Q: What does GGA-PBEsol give for Cs<sub>2</sub>Al<sub>2</sub>P<sub>2</sub>S (space group C2/m, no. 12) (-2% isotropic strain within the (001) plane) (remark: without LO-TO splitting)?
A: The highest optical phonon frequency at Γ is 458 cm^-1.

Q: What does HSE give for ZrRhCoAl (space group F-43m, no. 216) (remark: not the ground state)?
A: The calculated bandgap energy is 0.00 eV.

Experiment gives unstrained InN (wurtzite, P63mc) a band gap of 0.67 eV (300 K).
Q: What does HSE give for rock-salt InN (space group Fm-3m) (+3% uniaxial strain along [110], other dimensions held)?
A: The calculated bandgap energy is 0.74 eV.

Q: What does GGA-PBEsol give for SrInAs (space group P3m1, no. 156)?
A: The hole conductivity effective mass (directional harmonic mean) is 0.273 m₀, the G<sub>VRH</sub> is 21.92 GPa, the E<sub>VRH</sub> is 55.35 GPa, the elastic constant C<sub>11</sub> is 76.26 GPa and the elastic constant C<sub>12</sub> is 23.18 GPa.

Task: estimate the B3PW91 result for CdHg3SeTe3 (space group R3m).
Answer: calculated bandgap energy 0.50 eV

Q: What does LDA give for RbRuO3 (space group R-3m) (remark: doubtful: it includes the strain energy of another functional's geometry)?
A: The formation energy from the elements is -1.60 eV atom⁻¹.

Task: estimate the MACE-MPA-0+D3(BJ) (machine-learned potential) result for ordered YIn<sub>0.5</sub>Al<sub>0.5</sub>S<sub>3</sub> (space group R3, no. 146) (remark: without LO-TO splitting).
Answer: highest optical phonon frequency at Γ 330 cm^-1

Task: estimate the LDA result for V<sub>3</sub>Se<sub>2</sub> (space group I4/mmm, no. 139).
Answer: average DOS within approximately ±0.2 eV of the Fermi level 0.706 states/eV per atom, G<sub>VRH</sub> 37.59 GPa, E<sub>VRH</sub> 96.26 GPa, elastic constant C<sub>11</sub> 278.6 GPa, elastic constant C<sub>12</sub> 83.72 GPa and elastic constant C<sub>13</sub> 17.68 GPa

Q: What does HSE give for MgCN<sub>2</sub> (space group R-3m, no. 166)?
A: The atomic volume is 10.9 Å³/atom.

Task: estimate the GGA-PBEsol result for Ta<sub>5</sub>Cu (space group P4/mmm, no. 123).
Answer: electrical resistivity at 300 K 27.7 μΩ·cm

Q: What does r²SCAN give for AlRh<sub>6</sub>Si<sub>4</sub> (space group P-6m2, no. 187)?
A: The formation energy from the elements is -0.76 eV atom⁻¹.

Q: What does MS2 give for AuZn (space group I4<sub>1</sub>/amd, no. 141)?
A: The average DOS within approximately ±0.2 eV of the Fermi level is 0.171 states/eV per atom and the average v<sub>F</sub> is 12.69 10⁵ m/s.